DFT results

Electrons as charge carriers in rosiaite-type PbSb2O6 was studied in HSE06 with spin–orbit coupling, where its highest power factor over relaxation time (300 K) equals 2.6 ×10¹⁰ W/(m K² s), its highest power factor over relaxation time (600 K) equals 7.2 ×10¹⁰ W/(m K² s) and its highest power factor over relaxation time (900 K) equals 13 ×10¹⁰ W/(m K² s).

Within HSE06 with spin–orbit coupling, hole transport in Ca2GaAlO5 (calcium gallium aluminum oxide) in Ima2 is found to have a Seebeck coefficient at 600 K (doping 1e+18 per cm³) of 650 μV/K, a Seebeck coefficient at 600 K (doping 1e+19 per cm³) of 451 μV/K, a Seebeck coefficient at 600 K (doping 1e+20 per cm³) of 254 μV/K and a Seebeck coefficient at 600 K (doping 1e+21 per cm³) of 76 μV/K.

NaErO2 (sodium erbium oxide) in R-3m was studied in r²SCAN, where its highest polar longitudinal frequency equals 563 cm-1.

Sr2CoWO6 (strontium cobalt tungsten oxide) in C2/m was studied in r2SCAN+U and HSE06, where its static permittivity equals 21.1. Experimentally, Sr(Co0.5W0.5)O3 (alloy, I4/m) has a static permittivity of 21 (ceramic, at microwave frequency).